Ru2ScGe2 [I4/mmm], neutral Ru antisite on the Sc site, 25-atom supercell; SG4; N(E) within ~0.4 eV of EF 0.606 states/eV per atom
Rb4KF5 [I4/m], Cs substituting for Rb, 1 in 12; GGA-PBEsol; substitution energy E_sub 0.08 eV
Ti2VSn, (110) film, about 12 Å thick (on the ordered crystal's own axes), with Pb for the outermost Sn; BEEF-vdW (remark: doubtful: the cells may be in different spin or electronic states, so their differences needn't come from the stated change); N(E) within ~0.2 eV of EF 1.112 states/eV per atom
manganese(II) hexafluorotitanate [Fm-3m]; r²SCAN; highest spin moment of any atom 4.404 μ_B